Simulation summary

DFT (PBE) predicts that a (100)-oriented surface of alpha-cristobalite-like carbon dioxide (9.9 Å thick layer) has an EA of 3.36 eV.
GFN1-xTB (tight binding) predicts that Ga3In2YN6 in P31m, No. 157 has a volume per atom of 13.0 Å3/atom.
DFT (r2SCAN) gives a (110)-oriented surface of WGeSi in I4mm, No. 107 (9.2 Å thick layer) (remark: doubtful: it includes the strain energy of another functional's geometry) a surface energy γ of 2.10 J/m2.
optB88-vdW gives VSnSe4 in P2/m (remark: doubtful: it includes the strain energy of another functional's geometry) a ΔHf of -0.46 eV atom⁻¹.
DFT (PBEsol) gives In in P63/mmc a N(E) within ~0.2 eV of EF of 0.472 states/eV per atom and an average vF of 13.52 10⁵ m/s.
DFT (PBE) predicts that the neutral In_Ga defect (site 2 of 3) in Al2Ga3InP6 in P3m1, No. 156 (relative to the pure elements, supercell of 36 atoms) has an E_f of 0.44 eV.
DFT (PBE) gives the (001) surface of NiO in Fm-3m (8.4 Å film) (remark: not the ground state) a surface energy γ of 0.61 J/m2.
DFT (PBE) predicts that a (11-20)-oriented surface of ordered Ga0.5Al0.5N in P3m1, No. 156 (9.5 Å thick layer) has an EA of 3.58 eV.
DFT (LDA) predicts that AlGaLa2O6 in R-3, No. 148 has an electron effective mass of 1.23 m_0.
PBE+D3(BJ) predicts that ReMoS4 in Pm, No. 6 has a lattice constant a of 5.459 Å, a cell parameter along the b axis of 3.113 Å, a lattice constant c of 6.279 Å, a ρ_calc of 6.669 g cm⁻³, a ⟨dNN⟩ of 2.385 Å and a lattice angle β of the conventional cell of 106.7 degrees.
DFT (PBEsol) predicts that the (001) surface of Sc2SnO5 in Cmcm (15.7 Å film) has a surface energy γ of 1.41 J/m2.
PW91 gives the neutral V_Ti defect in TiHfPb2O6 in P4mm, No. 99 (supercell of 40 atoms) a calculated largest Eg near the Fermi energy of 2.215 eV and a calculated energy of the lowest unoccupied state relative to the highest occupied state of 0.216 eV.
r2SCAN+D3(BJ) predicts that a 2D sheet of antimony(III) telluride in Pnma, No. 62 (1 monolayer) (remark: doubtful: it includes the strain energy of another functional's geometry) has a ΔHf of -0.01 eV atom⁻¹.
rigid-ion Morse (force field) gives the (100) surface of SnGeO4 in P-421m (7.0 Å film) a surface energy γ of 2.04 J/m2.
HSE03 predicts that ordered Mg0.75Zn0.25O in Pmmm, No. 47 has a calculated E_gap of 4.63 eV.
PBE+D3(BJ) gives a 2D sheet of VBiSe4 in P2/m, No. 10 (layer count 2) a thickness t measured between outermost atomic centres of 8.891 Å.
PBE+D3(BJ) gives the neutral V_Te defect in ordered MoSe1.5Te0.5 in P3m1, No. 156 (relative to the pure elements, supercell of 24 atoms) an E_f of 2.31 eV.
DFT (r2SCAN) gives a neutral As-on-Ni antisite in nickeline (NiAs) in P63/mmc (32-atom cell) an average outward displacement of the defect's nearest neighbors of 0.106 Å and a displacement d_max of the most displaced host atom of 0.140 Å.
rVV10 predicts that a sheet of SnGeSb4Se8 in C2/m (1 layer) has an EA of 5.04 eV.
PBE0@PBE gives ordered Ge0.5Si2.5N4 in I-4, No. 82 a calculated largest Eg near the Fermi energy of 5.849 eV and a calculated energy of the lowest unoccupied state relative to the highest occupied state of 5.849 eV.
DFT (PBEsol) predicts that ZnMgGe2O6 in R3, No. 146 has a stiffness matrix element C33 of 273.7 GPa, a stiffness matrix element C44 of 56.65 GPa, a Poisson's ratio (Voigt–Reuss–Hill average) of 0.303, an isotropic aggregate VP of 7.188 km s⁻¹, a shear sound speed (polycrystalline) of 3.821 km s⁻¹ and a Debye temperature from elastic wave velocities of 592.8 K.
PET-OMat-S (machine-learned potential) gives Al3NiRhIr in P4mm, No. 99 a G_Hill of 86.07 GPa, an E_Hill of 224.4 GPa, a stiffness matrix element C11 of 287.1 GPa, a stiffness matrix element C12 of 126.2 GPa, a stiffness matrix element C13 of 161.8 GPa and a stiffness matrix element C33 of 237.5 GPa.
r2SCAN+D3(BJ) predicts that a sheet of WMoSSe3 in Pmn21 (4 layers) has a hole effective mass (harmonic mean over directions) of 1.089 m_0.
DFT (PBEsol) gives Sn2TiHfPb4O12 in I4mm, No. 107 a ρ_calc of 9.174 g cm⁻³, a ⟨dNN⟩ of 2.096 Å, a lattice constant a of 5.720 Å, a lattice constant c of 16.43 Å, a Ti–neighbour distance averaged over the 6 closest atoms of 1.984 Å and a Hf–neighbour distance averaged over the 6 closest atoms of 2.071 Å.
DFT (PBEsol) predicts that beta-quartz germania has a ΔHf of -1.59 eV atom⁻¹. In the lab, GeO2 (phase not stated) shows a formation enthalpy of -580 kJ/mol (298 K).
HSE03 predicts that a (100)-oriented surface of SnTiO4 in I-4m2, No. 119 (7.6 Å thick layer) has a calculated min. direct gap of 4.524 eV.
PET-OMat-S (machine-learned potential) predicts that GaAl2P3 in P3m1 has a volume per atom of 20.9 Å3/atom.
hybrid DFT (HSE06) gives a (11-20)-oriented surface of ordered AlP0.2As0.8 in R3m, No. 160 (6.0 Å thick layer) an ionisation energy of 5.86 eV.
DFT (PBE) predicts that the In_Al defect (site 4 of 4) in Al4ZnMgO8 in P1, No. 1 (substitution level 1/8) has a lattice constant a of 3.149 Å, a cell parameter along the b axis of 5.447 Å, a lattice constant c of 8.680 Å, an avg. dopant–NN distance (6 neighbors) of 2.195 Å and a change in cell volume per atom of 3.505 %.
HSEsol gives the (10-10) surface of wurtzite ZnO in P63mc (11.2 Å film) a calculated E_gap of 2.42 eV. When bulk ZnO (P63mc) is measured, the band gap is 3.3 eV (298 K).
PET-MAD-S 1.6+D3(BJ) (machine-learned potential) gives KCsGeF6 in P3m1, No. 156 a Debye temperature from elastic wave velocities of 230.2 K.
r2SCAN+rVV10 predicts that the (010) surface of orthorhombic PtSi in Pnma (7.2 Å film) has a calculated E_gap of 0.00 eV. When bulk PtSi (B31, Pnma) is measured, the band gap is 0 eV (a metal, no gap).